Calculated properties

[r2SCAN+D3(BJ)-ATM] ScAsSe (001) in Pnma, t_film = 18.1 Å: E_vac − E_VBM = 4.96 eV
[DFT (LDA)] AuCsSe3 (001) in C2/c, t_film = 10.6 Å: E_vac − E_VBM = 4.90 eV
[DFT (LDA)] Ga3Al2N2Sb3 in Cm, (010) surface, 5.7 Å film: E_vac − E_VBM = 5.11 eV
[WC] Al4GaP4As (010) in Cm, t_film = 3.9 Å: E_vac − E_VBM = 5.73 eV
[DFT-PBEsol] InGaAsSb in Cm, (010) surface, 6.5 Å film: E_vac − E_VBM = 4.81 eV
[hybrid DFT (HSE06)] K5AuCl4 in C2/m, (010) surface, 4.4 Å film: E_vac − E_VBM = 5.27 eV
[sX-LDA] laurionite-type HPbOI (010), t_film = 6.3 Å: E_vac − E_VBM = 5.99 eV
[rMS-RPBEl] InP, thin film exposing the (110) face, about 10 Å thick, with arsenic in place of the outermost phosphorus: E_vac − E_VBM = 4.86 eV
[DFT (r2SCAN)] RhBr3, Te(Br) in a sheet, substituted fraction x = 1/24 (remark: doubtful): E_vac − E_VBM = 6.37 eV
[DFT (LDA)] GaIn4P4As (100) in Imm2, t_film = 4.1 Å: E_vac − E_VBM = 5.34 eV
[DFT (LDA)] SnGeBi4Te8, Sb(Bi) (site 1 of 2) in a sheet, 25% Sb doping: E_vac − E_VBM = 5.04 eV
[HSE12s+SOC] ullmannite-type BiIrSe (001), t_film = 12.6 Å: E_vac − E_VBM = 4.80 eV
[GAM] Cd2ZnTe3 in C2, (100) surface, 20.2 Å film: E_vac − E_VBM = 5.16 eV
[DFT-PBEsol] InKGe2O6 (001) in C2/c, t_film = 10.9 Å: E_vac − E_VBM = 6.01 eV
[DFT (r2SCAN)] KRb2OCl (100) in Cmcm, t_film = 8.2 Å: E_vac − E_VBM = 1.70 eV
[DFT (LDA)] HgCu2SiSeTe3 (010) in Cm, t_film = 12.8 Å (remark: doubtful: the cells may differ in a second way, such as a distortion that only some of them made, so their differences needn't come from the stated change): E_vac − E_VBM = 5.22 eV
[DFT-PBEsol] MgSrBaAs2 (100) in Cmc2_1, t_film = 6.8 Å: E_vac − E_VBM = 3.45 eV
[HISS] HfPbO3 (11-20) in R-3, t_film = 11.0 Å: E_vac − E_VBM = 7.06 eV
[TM] Au2BaSiSe4 (001) in I222, t_film = 8.2 Å: E_vac − E_VBM = 5.42 eV
[BLYP] tetragonal ReCsO4 (001) in I4_1/amd, t_film = 14.7 Å: E_vac − E_VBM = 7.22 eV
[HISS] AlGaSe3, Al(Ga)^× in a sheet, 60-atom simulation cell: E_vac − E_VBM = 7.10 eV
[hybrid DFT (HSE06)] Ba2Se3 (010) in P-1, t_film = 9.8 Å: E_vac − E_VBM = 4.25 eV
[HISS] LaSeCl (100) in Pnma, t_film = 7.5 Å: E_vac − E_VBM = 6.47 eV
[DFT-PBEsol] perovskite PbCaO3 (100), t_film = 11.8 Å: E_vac − E_VBM = 6.23 eV
[DFT-PBEsol] SrSiAs2 (110) in I-42d, t_film = 5.0 Å: E_vac − E_VBM = 4.43 eV
[r2SCAN+rVV10] NiMg4O5 (100) in C2/m, t_film = 17.1 Å: E_vac − E_VBM = 4.28 eV
[mTASK] MgCuAs in P63mc, (11-20) surface, 4.1 Å film: E_vac − E_VBM = 3.56 eV
[PBEsol+D3] In2AsBi (110) in I-42d, t_film = 4.6 Å: E_vac − E_VBM = 4.76 eV
[DFT (r2SCAN)] Al3Ga2P4As (010) in Imm2, t_film = 5.8 Å: E_vac − E_VBM = 5.72 eV
[rVV10] W2SeTe3 in Cm, sheet, 3 layers (remark: doubtful): E_vac − E_VBM = 4.33 eV
[DFT-PBEsol] trirutile Ta2NiO6 (001), t_film = 13.5 Å: E_vac − E_VBM = 6.19 eV
[r2SCAN+SOC] CaBi2F8 in I4/mmm, (101) surface, 10.0 Å film: E_vac − E_VBM = 8.10 eV